Computed values

Crystal & Case & Method & on-site force constant along the stiffest axis (all other atoms fixed) [eV/Å²] & on-site force constant along the intermediate principal axis (all other atoms fixed) [eV/Å²] & Lowest eigenvalue of the single-atom Hessian (all other atoms frozen) [eV/Å²] \\
\hline
wurtzite AlN & $\mathrm{B_{Al}}$–$\mathrm{N_{i}}$ complex, charge +2, Cs symmetry, atom: the defect's B, with 3 N as neighbours & r2SCAN & 42.4 & 36.5 & 16.7 \\
4H-SiC & $\mathrm{As_{Si}}$–$\mathrm{F_{C}}$ complex, 4H polytype, charge 0, C1 symmetry, atom: the defect's F, with 2 Si as neighbours & r2SCAN & 28.4 & 5.32 & 3.35 \\